Simulation summary

* Sn7Ge in Cm, at 6 GPa: r2SCAN+SOC atomic volume 30.3 Å^3/atom
* tetragonal intermetallic LaYGa2 in P4/mmm, tetragonal: HISS theoretical Eg 0.00 eV
* tetragonal intermetallic NiAgZn5 in P4/mmm, tetragonal: MACE-MPA-0 (machine-learned potential) bulk modulus B0 82 GPa
* ZrNI in P4/nmm: B3PW91 theoretical direct band gap 3.151 eV
* Cr3N2 in R-3m: GGA-PBEsol lowest optical-branch frequency at the BZ center (negative for an imaginary mode) 176.6 cm⁻¹
* trigonal Al2GaN3 (aluminum gallium nitride) in P-3m1, trigonal: GGA-PBEsol Voigt–Reuss–Hill shear modulus 193.3 GPa, Young's modulus (Voigt–Reuss–Hill average) 462.2 GPa, second-order elastic constant C11 567.6 GPa, second-order elastic constant C12 120.0 GPa, second-order elastic constant C13 71.43 GPa
* kesterite CZTSe, -3% [001] uniaxial strain, lateral dimensions fixed: HSE theoretical direct band gap 0.804 eV; vs experimental value: unstrained Cu2ZnSnSe4 (tetragonal, I-4): band gap = 1.0 eV
* monoclinic Pb2Ge3 (lead germanide) in C2/m, monoclinic: GGA-PBEsol (remark: doubtful; metallic, and in good metals electrons carry most of the heat; the lattice part leaves out scattering by electrons, so may be too high) isotropic average of the lattice thermal conductivity tensor at 300 K 2.185 W/m·K, isotopically pure lattice thermal conductivity κ_pure at 300 K, averaged over x, y and z 2.205 W/m·K